crystal & space group & system & method & remark & binding energy Eb (positive values indicate an attractive interaction) [eV] \\
\hline
Al & Fm-3m & interstitial O paired with Mn substituting for Al, 108-site supercell, 4.35 Å apart, sharing 1 host neighbour, O beside 4 Al & RPBE on rescaled r²SCAN geometries & not checked against measurements; takes r2SCAN's k-mesh correction, which is too large for this functional; may not be converged with the k-mesh & 0.051 \\